Within r2SCAN+rVV10, HfTi5N6 in C2/m is found to have an elongation of the equilibrium shape of 1, a flatness of the equilibrium shape of 1, a mean surface energy of the equilibrium shape of 1.805 J/m², a formation energy of a 5 nm particle of -1.835 eV per atom and a sphericity of the equilibrium shape of 0.81.

La5W2O12 in C2/m was studied in r2SCAN, where its density equals 7.14 g/cm³, its energy above competing phases equals 19 meV/atom and its cohesive energy equals 6.95 eV/atom.

AgSbTeO2F6 in P21/c was studied in G0W0 from r2SCAN, before the exciton, where its computed band gap by G0W0, before the exciton equals 5.08 eV.

ErAgSn2 in P4/mmm was studied in r2SCAN+rVV10, where its density equals 9.42 g/cm³, its energy above competing phases equals 44 meV/atom and its states at Fermi level equals 0.39 per eV per atom.

Na2NbI6 in P321 was studied in HSE06, where its computed band gap equals 1.09 eV.

Within r2SCAN, Ba2Zn(PO4)2 in P2_1/c is found to have a formation energy of -2.75 eV per atom.

the Hf4O(221) surface in Cmce was studied in r2SCAN+rVV10, where its work function equals 3.94 eV.

La2Ni4ZnGe3 in P-4m2 was studied in r2SCAN, where its mean energy of a set of vacancies equals 1.44 eV.